Calculated properties

## Si (Fd-3m) doped with 0.781 at.% substitutional S (3.9×10²⁰ cm⁻³), periodic array of neutral dopants, at the undoped r2SCAN lattice, no spin-orbit coupling
TASK on r2SCAN geometries results
remark: not checked against measurements; its carriers are neither clearly free nor bound
VBM shift upon doping, with host-core alignment: -0.047 eV
band-unfolding weight of the VBM state: 97 %
percentage contribution of sulfur to the valence band maximum (VBM): 0.7 %

## amorphous oxide with a metal composition of In:Ga:Zn = 2:3:1, O atom (bonded to 2 In and 2 Ga; 3.06 Å from the defect) at interstitial H (charge -1; as a hydroxyl; nearest metals Zn at 2.2 Å, In at 2.4 Å, In at 2.6 Å, In at 2.8 Å and Ga at 3.3 Å)
r²SCAN results
remark: such values missed their lab check; a learned potential made the glass; metals trap two of the electrons, and in HSE06 such forms are almost never as stable as charge +1
¹⁷O quadrupolar coupling constant C_Q: 3.32 MHz
asymmetry parameter of the nuclear quadrupole interaction: 0.87

## Al2SbAs (space group P-4m2), Mo on Al's site, an ordered alloy
r2SCAN+rVV10 with HSE06 band edges results
remark: spin-orbit coupling matters here, and is left out; less sure for a partly filled d or f shell
(+/0) donor level above the valence band: 0.70 eV
(+/0) donor level below the conduction band: 0.64 eV

## amorphous In-Ga-Zn oxide (In:Ga:Zn = 1:2:1), O atom (bonded to 1 In, 1 Ga and 1 Zn; 2.63 Å from the defect) at an O vacancy holding one H (charge -1; as H on metal; the missing O was bonded to 1 In, 1 Ga and 1 Zn; nearest metals In at 1.6 Å, Zn at 1.9 Å, Ga at 2.1 Å, Ga at 3.1 Å and Ga at 3.3 Å)
HSE06 on r2SCAN geometries results
remark: such values missed their lab check; a learned potential made the glass; it may ionize in a larger cell; metals trap two of the electrons, and in HSE06 such forms are almost never as stable as charge +1; includes a lasting rearrangement of the glass
¹⁷O quadrupolar coupling constant C_Q: 5.26 MHz

## a shorted capacitor of polar (Pca21) ZrO2 (001) between Ti-ended TiN(111) electrodes, 8 cation planes thick, rock-salt TiN strained to fit the film, abrupt single-domain model, polarization counted from cubic fluorite, with 1/2 H added for each outermost cation at its top interface, polarized away from the top interface
LDA on r2SCAN+rVV10 geometries results
remark: not checked against measurements; includes any change in the interface's reconstruction
energy of hydrogenating the interface from its stoichiometric state, referenced to H2 at 0 K, uncorrected: -0.96 eV per H added

## ZnInGaO4 (space group R3m), V on Zn's site, ordered model, charge +3
r2SCAN + T-matrix results
remark: not checked against measurements; the defect's scattering is probably a little low; a charged defect's resonance can depend on the cell's size; the real, disordered material conducts heat much less well
minimum resonant phonon-scattering frequency, sharp or broad, from the phase shifts δ(ω): 2.0 THz

## BN, N PKA, hexagonal BN structure, bonded to 3 B, 192-atom cell at 0 K, at r2SCAN+rVV10's lattice, kicked about 3° off [0001], 88° from pointing at a bonded neighbour, on a line that passes 0.2 Å from the B atom 3.2 Å ahead, one trajectory after a recoil of 32.6 eV
r2SCAN molecular dynamics results
final number of boron vacancies (V_B): 0.00
final number of nitrogen vacancies (V_N): 1
number of displaced atoms remaining (interstitial, off-site or antisite): 2
N_repl (same-species replacements): 0.00
final distance of the primary recoil atom from its original lattice site: 2.6 Å

## monoclinic HfO2 (space group P21/c), In on Hf's site next to Sn on Hf's site, charge -1, atom: In with 7 O at 2.10 to 2.39 Å, part of the defect
PBEsol ΔSCF on r2SCAN geometries results
remark: such values missed their lab check, which had only other elements
In 3d core-level shift with respect to In_Hf in the -1 charge state: 0.02 eV

## amorphous oxide with a metal composition of In:Ga:Zn = 2:1:2, Zn atom (bonded to 4 O; 3.38 Å from the defect) at an O vacancy (charge +2; the missing O was bonded to 2 In and 1 Ga; nearest metals Ga at 2.0 Å, In at 2.4 Å, In at 2.4 Å, Zn at 3.1 Å and Ga at 3.3 Å)
r²SCAN results
remark: not checked against measurements; a learned potential made the glass; without the cell's charged background, about 0.2 eV higher per unit of positive charge; with the core hole its sign may differ
initial-state ΔBE(Zn 1s) vs. the Zn mean in the defect-free film: 0.41 eV
initial-state Zn 1s core-level binding energy shift relative to the same atom in the defect-free structure: 0.28 eV

## clean Ru(0001) surface, band of the symmetric stretch of H bonded to Ru and Si (mixed with the antisymmetric stretch of H bonded to Ru and Si; 2 modes per cell) at the reacting site before the step SiH3* → SiH2* + H* (earlier: SiH4 dissociates at its bond to H), 1.0 nm² cell
rev-vdW-DF2 results
remark: not checked against measurements; other bonds also changed, which the equation doesn't show
out-of-plane IR intensity per cell: 12 km/mol

## anatase TiO2 (space group I41/amd), Ni on Ti's site, charge +2, spin 1, about C2 symmetry, nucleus: O with 1 Ni at 1.84 Å and 2 Ti at 1.98 to 1.99 Å, 2.59 Å from the atom with the most spin, mean of 2 alike
r2SCAN on HSE06 geometries results
remark: a lower, rearranged state exists; in a test radical the isotropic part was over 25% off the all-electron value
a_iso(¹⁷O): -0.39 MHz
¹⁷O anisotropic hfi parameter (A∥ − a)/2: -3.23 MHz

## Al7BN8 (space group Cm), interstitial Ti, an ordered alloy
HSE results
remark: a lower state may be missing; the guest may have taken a host atom's site; less sure for a partly filled d or f shell; the host's gap may be too narrow; this method missed its lab check
(4+/2+) transition level above the valence band: 1.30 eV
(4+/2+) transition level below the conduction band: 3.75 eV
(2+/+) double donor level above the valence band: 2.90 eV
(2+/+) double donor level below the conduction band: 2.14 eV
(+/0) donor level above the valence band: 3.57 eV
(+/0) donor level below the conduction band: 1.47 eV